First-principles data

crystal	case	functional	remark	result
SiO₂(101) (α-cristobalite) with a surface hydroxyl density of 4.9 nm⁻² in the form of single silanols	etch step (*O)3SiF + HF(g) → (*O)2SiF2 + *OH (HF breaking the Si-O back bond), periodic surface cell, 1.63 nm² in area	rev-vdW-DF2//r2SCAN+rVV10	not checked against measurements	adsorption energy before reaction (negative if bound) -0.62 eV; reaction energy (from the separated reactants to the product) 0.24 eV; reaction energy (from the separated reactants to the product, at the best site found) -0.35 eV
Si(110) surface covered with adsorbed hydrogen	reaction GeH4(g) + H* → GeH3* + H2(g) (exchange with a surface group; the molecule's Ge atom gives one of its own H atoms to the leaving group, and takes the surface's) at a surface Si atom, slab model with a 1.25 nm² lateral cell	ωB97M-V//r2SCAN+rVV10 with a CCSD(T) cluster correction	not checked against measurements	adsorption energy before reaction (negative if bound) -0.18 eV; reaction energy (from the separated reactants to the separated products) -0.22 eV; reaction energy (from the separated reactants to the adsorbed products, before desorption) -0.27 eV; desorption energy of the gaseous product 0.05 eV
β-Si3N4(0001) with 6.0 OH and 6.0 NH per nm²	etch step (*N)2(*NH)SiF + HF(g) → (*N)2SiF2···*NH2 (HF adding across the Si-N back bond (to *NH), with a neighbouring group of the surface as the proton's relay), 1.50 nm² cell	rev-vdW-DF2//r2SCAN+rVV10	not checked against measurements; the surface is metastable, as it has a lower form	adsorption energy before reaction (negative if bound) -0.52 eV; reaction energy (from the separated reactants to the product) 0.30 eV
Cl-covered Ge(001)-2×1	reaction SiCl2(g) + Cl* → SiCl3* (insertion in a surface bond) at a surface Ge atom, slab model with a 2.56 nm² lateral cell	ωB97M-V//r2SCAN+rVV10	not checked against measurements	adsorption energy before reaction (negative if bound) -0.31 eV; reaction energy (from the separated reactants to the product) -2.10 eV
otherwise H-terminated Si(110)	reaction SiH2Cl2(g) → SiHCl2* + H* (dissociative adsorption; SiHCl2 goes to the Ge atom and H to the Si atom) at two bonded surface atoms (bare Si and bare Ge), slab model with a 1.25 nm² lateral cell	rev-vdW-DF2//r2SCAN+rVV10	not checked against measurements	adsorption energy before reaction (negative if bound) -0.38 eV; reaction energy (from the separated reactants to the product) -1.89 eV
hydroxylated monoclinic ZrO2(-111), with 4.5 bridging OH per nm²	reaction (O)2Zr(NMe2)2* + H2O → (O)2Zr(NMe2)(OH)* + HNMe2 (co-reactant's ligand exchange; following O-H* + Zr(NMe2)4 → O-Zr(NMe2)3* + HNMe2 and then O-H* + O-Zr(NMe2)3* → (O)2Zr(NMe2)2* + HNMe2; the grafted Zr is bonded to four O of the surface), 1.33 nm² cell	HSE06-D3(BJ)//r2SCAN+rVV10	not checked against measurements	adsorption energy before reaction (negative if bound) -1.41 eV; reaction energy (from the separated reactants to the separated products) 0.09 eV; reaction energy (from the separated reactants to the separated products, at the best site found) -0.66 eV; reaction energy (from the separated reactants to the adsorbed products, before desorption) -1.37 eV; desorption energy of the gaseous product 1.45 eV